Crystal	Symmetry	System	Functional	E<sub>vac</sub> − E<sub>F</sub> [eV]
(011) AsHTi<sub>2</sub> surface	Cmcm	-	DFT-r2SCAN	3.8
(111) La<sub>12</sub>Ni<sub>6</sub>Pb surface	Im-3	no spin	DFT-r2SCAN	2.9
(211) CsCl-type CoHf surface	-	-	DFT-r2SCAN	3.8
(101) fct iron platinum surface	-	-	DFT-r2SCAN	4.7
(121) Ni<sub>4</sub>Sr<sub>3</sub>Zn<sub>4</sub> surface	Immm	no spin	DFT-r2SCAN	3.1
(111) pentlandite nonacobalt octasulfide surface	-	-	DFT-r2SCAN	4.1
Fe3Sn4	C2/m	(112) surface	DFT-r2SCAN	4.3
MgPt2Si2	P4/nmm	(111) surface	DFT-r2SCAN	4.6